r2SCAN meta-GGA run on tetragonal RbF₂ (I4/mmm, No. 139), O incorporated on the F sublattice, sublattice concentration 1/16 finished: lattice constant a = 3.905 Å, unit cell dimension c = 7.486 Å, mean dopant–nearest-neighbour distance = 1.421 Å, lattice volume change on a per-atom basis = 1.763 %